Li2CdSiS2Se2 (Pc) by r2SCAN => onset of strong absorption (10 per μm) 3.596 eV, reflectance at 589 nm 17.19 %, refractive index at 589 nm 2.416, extinction coefficient at 589 nm 0.000, refractive index at 193 nm 2.319, extinction coefficient at 193 nm 1.188